According to r2SCAN, orthorhombic La2AgAlS5 [Cmc21] has a bulk over shear modulus of 2.30, a longitudinal sound speed of 4.68 km/s, a transverse sound speed of 2.46 km/s, a mean sound speed of 2.75 km/s, a Debye temperature of 292 K and a minimum lattice thermal conductivity of 0.68 W/(m K).

At the r2SCAN level, cubic ScHfPtCu [F-43m] (remark: metallic, and in good metals electrons carry most of the heat) shows a bulk over shear modulus of 3.03, a longitudinal sound speed of 4.28 km/s, a transverse sound speed of 2.05 km/s, a mean sound speed of 2.30 km/s, a Debye temperature of 265 K and a minimum lattice thermal conductivity of 0.69 W/(m K).

According to r2SCAN+rVV10, Ag4HfTe4 [I-42m] has a bulk over shear modulus of 3.18, a longitudinal sound speed of 2.97 km/s, a transverse sound speed of 1.40 km/s, a mean sound speed of 1.57 km/s, a Debye temperature of 151 K and a minimum lattice thermal conductivity of 0.33 W/(m K).

At the r2SCAN level, monoclinic RbGaH2AsO4F3 [C2/c] shows a bulk over shear modulus of 1.79, a longitudinal sound speed of 3.78 km/s, a transverse sound speed of 2.14 km/s, a mean sound speed of 2.38 km/s, a Debye temperature of 298 K and a minimum lattice thermal conductivity of 0.80 W/(m K).

According to r2SCAN, orthorhombic ZnSbF7 [Imma] has a bulk over shear modulus of 1.41, a longitudinal sound speed of 3.02 km/s, a transverse sound speed of 1.82 km/s, a mean sound speed of 2.01 km/s, a Debye temperature of 239 K and a minimum lattice thermal conductivity of 0.59 W/(m K).

At the r2SCAN+rVV10 level, hexagonal Ba5Sb3 [P63/mcm] shows a bulk over shear modulus of 1.96, a longitudinal sound speed of 3.06 km/s, a transverse sound speed of 1.69 km/s, a mean sound speed of 1.88 km/s, a Debye temperature of 160 K and a minimum lattice thermal conductivity of 0.29 W/(m K).

At the r2SCAN level, scheelite-type NaGdW2O8 [I-4] shows a bulk over shear modulus of 2.33, a longitudinal sound speed of 4.24 km/s, a transverse sound speed of 2.21 km/s, a mean sound speed of 2.48 km/s, a Debye temperature of 314 K and a minimum lattice thermal conductivity of 0.88 W/(m K).

At the r2SCAN level, orthorhombic KGa(SeO3)2 [Pnma] shows a bulk over shear modulus of 1.50, a longitudinal sound speed of 4.57 km/s, a transverse sound speed of 2.72 km/s, a mean sound speed of 3.01 km/s, a Debye temperature of 366 K and a minimum lattice thermal conductivity of 0.93 W/(m K).

At the r2SCAN level, tetragonal Sr2Pd4InSi3 [P-4m2] (remark: metallic, and in good metals electrons carry most of the heat) shows a bulk over shear modulus of 2.99, a longitudinal sound speed of 4.59 km/s, a transverse sound speed of 2.21 km/s, a mean sound speed of 2.48 km/s, a Debye temperature of 274 K and a minimum lattice thermal conductivity of 0.69 W/(m K).

According to r2SCAN, orthorhombic TiSn3O8 [Immm] has a bulk over shear modulus of 2.11, a longitudinal sound speed of 7.44 km/s, a transverse sound speed of 4.01 km/s, a mean sound speed of 4.48 km/s, a Debye temperature of 587 K and a minimum lattice thermal conductivity of 1.7 W/(m K).

According to r2SCAN, WMnP [Pnma] (remark: metallic, and in good metals electrons carry most of the heat) has a bulk over shear modulus of 2.00, a longitudinal sound speed of 5.59 km/s, a transverse sound speed of 3.06 km/s, a mean sound speed of 3.41 km/s, a Debye temperature of 437 K and a minimum lattice thermal conductivity of 1.2 W/(m K).

According to r2SCAN+rVV10, tetragonal Ba4SnAs4 [P42/nmc] has a bulk over shear modulus of 2.06, a longitudinal sound speed of 3.58 km/s, a transverse sound speed of 1.94 km/s, a mean sound speed of 2.17 km/s, a Debye temperature of 197 K and a minimum lattice thermal conductivity of 0.39 W/(m K).

At the r2SCAN+rVV10 level, Sr2LaInSe4 [P2/m] shows a bulk over shear modulus of 1.87, a longitudinal sound speed of 3.92 km/s, a transverse sound speed of 2.19 km/s, a mean sound speed of 2.43 km/s, a Debye temperature of 232 K and a minimum lattice thermal conductivity of 0.47 W/(m K).

According to r2SCAN, Ba5Al [P4/mmm] (remark: metallic, and in good metals electrons carry most of the heat) has a bulk over shear modulus of 1.52, a longitudinal sound speed of 2.45 km/s, a transverse sound speed of 1.45 km/s, a mean sound speed of 1.61 km/s, a Debye temperature of 125 K and a minimum lattice thermal conductivity of 0.20 W/(m K).

According to r2SCAN, rhombohedral AgCoS2 [R-3m] has a bulk over shear modulus of 2.97, a longitudinal sound speed of 5.10 km/s, a transverse sound speed of 2.46 km/s, a mean sound speed of 2.76 km/s, a Debye temperature of 319 K and a minimum lattice thermal conductivity of 0.84 W/(m K).

At the r2SCAN level, Ag6AuZn2 [C2/m] (remark: metallic, and in good metals electrons carry most of the heat) shows a bulk over shear modulus of 4.38, a longitudinal sound speed of 3.57 km/s, a transverse sound speed of 1.49 km/s, a mean sound speed of 1.69 km/s, a Debye temperature of 197 K and a minimum lattice thermal conductivity of 0.56 W/(m K).